Crystal & Symmetry & Case & Functional & Remark & Result \\
\hline
LaO$_{2}$ & Fm$\bar{3}$m & - & rSCAN & - & ΔH$_{f}$ -2.87 eV/atom \\
Cd$_{2}$PbSe$_{2}$Te & P3m1 & - & SCAN & - & atomic volume 33.4 Å^3/atom \\
Cu$_{4}$Co$_{8}$Sn$_{3}$Si & R$\bar{3}$m & at 2 GPa & DFT (PBEsol) & - & atomic volume 11.9 Å^3/atom \\
MgCdSe2 & P4/mmm & - & HSE06 hybrid DFT & - & calculated VBM–CBM gap 0.38 eV \\
NiCo$_{2}$Ge$_{2}$ & P4/mbm & at 5 GPa & SG4 & - & DOS within ~0.2 eV of E$_{F}$ 0.686 states/eV per atom \\
ZrNi$_{2}$Si$_{5}$ & I4/mmm & - & MACE-MPA-0 (machine-learned potential) & - & ΔH$_{f}$ -0.29 eV/atom \\
Ge8H26Al2N4 & P-1 & - & rVV10 & without LO-TO splitting & maximum zone-center phonon frequency (no LO-TO splitting) 2112 cm^-1 \\
GeP2O6F2 & P-3 & - & r2SCAN+D3(BJ) & - & atomic volume 11.8 Å^3/atom \\
TiCuAl$_{2}$ & P4/mmm & on the lattice of TiPtAl2 & mBEEF & - & DOS within ~0.2 eV of E$_{F}$ 0.489 states/eV per atom; Fermi-surface average of v$_{F}$ 4.399 10⁵ m/s \\
RbRuS$_{2}$ & C2/c & - & TM & doubtful: the average over energy may be far from the value at the Fermi level itself, and can even change the other way & DOS within ~0.2 eV of E$_{F}$ 0.836 states/eV per atom \\
WTiIr2O8 & Cmm2 & +0.5% biaxial strain in the (100) plane & DFT-LDA & - & calculated VBM–CBM gap 0.40 eV \\
Cu$_{3}$ClI$_{2}$ & Imm2 & - & r2SCAN meta-GGA & without LO-TO splitting & maximum zone-center phonon frequency (no LO-TO splitting) 208 cm^-1 \\